Al2SbP (space group I-42d)
functional: AMSET without the carriers' screening of phonons (r²SCAN's bands fitted to HSE06's, with spin-orbit coupling)
electron mobility at 600 K (AMSET): 134 cm²/(V s)
peak n-type thermoelectric power factor S²σ at 600 K from AMSET: 29.9 μW/(cm K²)
thermoelectric power from AMSET for 10¹⁹ electrons/cm³ at 600 K: -354 uV/K
ZT at optimal n-type doping (T = 600 K, assumed κ_L): 1.04
μ_e (AMSET, 600 K, second-best axis): 151 cm²/(V s)
electron POP scattering rate at 600 K (undoped crystal): 30.6 per ps

CaZn2P2 (space group P-3m1)
functional: AMSET without the carriers' screening of phonons (r²SCAN's bands fitted to HSE06's, with spin-orbit coupling)
electron mobility at 600 K (AMSET): 46 cm²/(V s)
peak n-type thermoelectric power factor S²σ at 600 K from AMSET: 28.5 μW/(cm K²)
thermoelectric power from AMSET for 10¹⁹ electrons/cm³ at 600 K: -394 uV/K
ZT at optimal n-type doping (T = 600 K, assumed κ_L): 0.91
μ_e (AMSET, 600 K, second-best axis): 65 cm²/(V s)
electron POP scattering rate at 600 K (undoped crystal): 101.1 per ps

Li2CuSb (space group F-43m)
functional: AMSET without the carriers' screening of phonons (r²SCAN's bands fitted to HSE06's, with spin-orbit coupling)
electron mobility at 600 K (AMSET): 54 cm²/(V s)
peak n-type thermoelectric power factor S²σ at 600 K from AMSET: 26.5 μW/(cm K²)
thermoelectric power from AMSET for 10¹⁹ electrons/cm³ at 600 K: -379 uV/K
ZT at optimal n-type doping (T = 600 K, assumed κ_L): 0.92
μ_e (AMSET, 600 K, second-best axis): 54 cm²/(V s)
electron POP scattering rate at 600 K (undoped crystal): 59.1 per ps

Cu2ZnSiTeSe3 (space group P1), temperature: 600, bands: hse06, carriers: electrons, doping: 19
functional: AMSET without the carriers' screening of phonons (r²SCAN's bands fitted to HSE06's, with spin-orbit coupling)
electron mobility at 600 K (AMSET): 237 cm²/(V s)
μ_e (AMSET, 600 K, second-best axis): 238 cm²/(V s)
fraction of electron scattering due to polar phonons in the pure crystal at 600 K: 91 %
electron POP scattering rate at 600 K (undoped crystal): 31.6 per ps
electron mobility at n = 10¹⁹ cm⁻³ and 600 K (AMSET): 136 cm²/(V s)
electrical conductivity at an electron concentration of 10¹⁹ cm⁻³ and 600 K (AMSET): 218 S/cm

Li2CdSnS4 (space group Pmn21)
functional: AMSET without the carriers' screening of phonons (r²SCAN's bands fitted to HSE06's, with spin-orbit coupling)
electron mobility at 600 K (AMSET): 33 cm²/(V s)
peak n-type thermoelectric power factor S²σ at 600 K from AMSET: 2.6 μW/(cm K²)
thermoelectric power from AMSET for 10¹⁹ electrons/cm³ at 600 K: -229 uV/K
ZT at optimal n-type doping (T = 600 K, assumed κ_L): 0.14
μ_e (AMSET, 600 K, second-best axis): 29 cm²/(V s)
electron POP scattering rate at 600 K (undoped crystal): 159.9 per ps

In2Te2Se (space group Cc)
functional: AMSET without the carriers' screening of phonons (r²SCAN's bands fitted to HSE06's, with spin-orbit coupling)
electron mobility at 600 K (AMSET): 115 cm²/(V s)
peak n-type thermoelectric power factor S²σ at 600 K from AMSET: 5.8 μW/(cm K²)
thermoelectric power from AMSET for 10¹⁹ electrons/cm³ at 600 K: -174 uV/K
ZT at optimal n-type doping (T = 600 K, assumed κ_L): 0.21
μ_e (AMSET, 600 K, second-best axis): 105 cm²/(V s)
electron POP scattering rate at 600 K (undoped crystal): 78.4 per ps

SrAl2SiO3N2 (space group P212121)
functional: AMSET without the carriers' screening of phonons (r²SCAN's bands fitted to HSE06's, with spin-orbit coupling)
electron mobility at 600 K (AMSET): 11 cm²/(V s)
peak n-type thermoelectric power factor S²σ at 600 K from AMSET: 1.5 μW/(cm K²)
thermoelectric power from AMSET for 10¹⁹ electrons/cm³ at 600 K: -252 uV/K
ZT at optimal n-type doping (T = 600 K, assumed κ_L): 0.08
μ_e (AMSET, 600 K, second-best axis): 11 cm²/(V s)
electron POP scattering rate at 600 K (undoped crystal): 394.2 per ps

Mg2ZnS3 (space group Cc)
functional: AMSET without the carriers' screening of phonons (r²SCAN's bands fitted to HSE06's, with spin-orbit coupling)
electron mobility at 600 K (AMSET): 49 cm²/(V s)
peak n-type thermoelectric power factor S²σ at 600 K from AMSET: 3.0 μW/(cm K²)
thermoelectric power from AMSET for 10¹⁹ electrons/cm³ at 600 K: -209 uV/K
ZT at optimal n-type doping (T = 600 K, assumed κ_L): 0.15
μ_e (AMSET, 600 K, second-best axis): 47 cm²/(V s)
electron POP scattering rate at 600 K (undoped crystal): 128.1 per ps

chalcopyrite AgAlS2 (space group I-42d)
functional: AMSET without the carriers' screening of phonons (r²SCAN's bands fitted to HSE06's, with spin-orbit coupling)
electron mobility at 600 K (AMSET): 70 cm²/(V s)
peak n-type thermoelectric power factor S²σ at 600 K from AMSET: 4.0 μW/(cm K²)
thermoelectric power from AMSET for 10¹⁹ electrons/cm³ at 600 K: -209 uV/K
ZT at optimal n-type doping (T = 600 K, assumed κ_L): 0.20
μ_e (AMSET, 600 K, second-best axis): 67 cm²/(V s)
electron POP scattering rate at 600 K (undoped crystal): 89.7 per ps

double perovskite Cs2NaBiCl6
functional: AMSET without the carriers' screening of phonons (r²SCAN's bands fitted to HSE06's, with spin-orbit coupling)
electron mobility at 600 K (AMSET): 0.0 cm²/(V s)
peak n-type thermoelectric power factor S²σ at 600 K from AMSET: 0.6 μW/(cm K²)
thermoelectric power from AMSET for 10¹⁹ electrons/cm³ at 600 K: -463 uV/K
ZT at optimal n-type doping (T = 600 K, assumed κ_L): 0.03
μ_e (AMSET, 600 K, second-best axis): 0.0 cm²/(V s)
electron POP scattering rate at 600 K (undoped crystal): 1416.5 per ps

BaCaSn (space group Pnma)
functional: AMSET without the carriers' screening of phonons (r²SCAN's bands fitted to HSE06's, with spin-orbit coupling)
electron mobility at 600 K (AMSET): 50 cm²/(V s)
peak n-type thermoelectric power factor S²σ at 600 K from AMSET: 6.6 μW/(cm K²)
thermoelectric power from AMSET for 10¹⁹ electrons/cm³ at 600 K: -263 uV/K
ZT at optimal n-type doping (T = 600 K, assumed κ_L): 0.32
μ_e (AMSET, 600 K, second-best axis): 26 cm²/(V s)
electron POP scattering rate at 600 K (undoped crystal): 99.1 per ps

antiperovskite Ca3BiN (space group Pm-3m), temperature: 600, bands: hse06, carriers: electrons, doping: 19
functional: AMSET without the carriers' screening of phonons (r²SCAN's bands fitted to HSE06's, with spin-orbit coupling)
electron mobility at 600 K (AMSET): 40 cm²/(V s)
μ_e (AMSET, 600 K, second-best axis): 40 cm²/(V s)
fraction of electron scattering due to polar phonons in the pure crystal at 600 K: 98 %
electron POP scattering rate at 600 K (undoped crystal): 131.0 per ps
electron mobility at n = 10¹⁹ cm⁻³ and 600 K (AMSET): 35 cm²/(V s)
electrical conductivity at an electron concentration of 10¹⁹ cm⁻³ and 600 K (AMSET): 56 S/cm

K3Se2S (space group P-62m)
functional: AMSET without the carriers' screening of phonons (r²SCAN's bands fitted to HSE06's, with spin-orbit coupling)
electron mobility at 600 K (AMSET): 8 cm²/(V s)
peak n-type thermoelectric power factor S²σ at 600 K from AMSET: 5.9 μW/(cm K²)
thermoelectric power from AMSET for 10¹⁹ electrons/cm³ at 600 K: -393 uV/K
ZT at optimal n-type doping (T = 600 K, assumed κ_L): 0.25
μ_e (AMSET, 600 K, second-best axis): 1 cm²/(V s)
electron POP scattering rate at 600 K (undoped crystal): 526.6 per ps

Na2WO4 (space group Fd-3m), temperature: 600, carriers: electrons, doping: 19
functional: AMSET, without screening, in r²SCAN+U with spin-orbit coupling
electron mobility at 600 K (AMSET): 0.0 cm²/(V s)
thermoelectric power from AMSET for 10¹⁹ electrons/cm³ at 600 K: -680 uV/K
peak n-type thermoelectric power factor S²σ at 600 K from AMSET: 1.0 μW/(cm K²)

Cd5OS4 (space group I-4), temperature: 600, bands: hse06, carriers: electrons, doping: 19
functional: AMSET without the carriers' screening of phonons (r²SCAN's bands fitted to HSE06's, with spin-orbit coupling)
electron mobility at 600 K (AMSET): 90 cm²/(V s)
μ_e (AMSET, 600 K, second-best axis): 90 cm²/(V s)
fraction of electron scattering due to polar phonons in the pure crystal at 600 K: 93 %
electron POP scattering rate at 600 K (undoped crystal): 98.8 per ps
electron mobility at n = 10¹⁹ cm⁻³ and 600 K (AMSET): 69 cm²/(V s)
electrical conductivity at an electron concentration of 10¹⁹ cm⁻³ and 600 K (AMSET): 110 S/cm

Ag3TaS4 (space group P-43m)
functional: AMSET without the carriers' screening of phonons (r²SCAN's bands fitted to HSE06's, with spin-orbit coupling)
electron mobility at 600 K (AMSET): 28 cm²/(V s)
peak n-type thermoelectric power factor S²σ at 600 K from AMSET: 5.7 μW/(cm K²)
thermoelectric power from AMSET for 10¹⁹ electrons/cm³ at 600 K: -371 uV/K
ZT at optimal n-type doping (T = 600 K, assumed κ_L): 0.28
μ_e (AMSET, 600 K, second-best axis): 28 cm²/(V s)
electron POP scattering rate at 600 K (undoped crystal): 54.0 per ps